We ran TASK on orthorhombic Sc$_{2}$RaO$_{4}$ in Pnma, No. 62 and found that its calculated excess of the least direct gap over the band gap in TASK is 0.00 eV.
We ran TASK on tetragonal ZnHgGeS$_{4}$ in I$\bar{4}$, No. 82 and found that its calculated excess of the least direct gap over the band gap in TASK is 0.05 eV.
When rhombohedral AlScBr$_{6}$ in R3, No. 146 is calculated with TASK, the calculated excess of the least direct gap over the band gap in TASK is 0.06 eV.
We ran TASK on tetragonal GaN in P4$_{2}$/mnm, No. 136 and found that its calculated excess of the least direct gap over the band gap in TASK is 0.00 eV.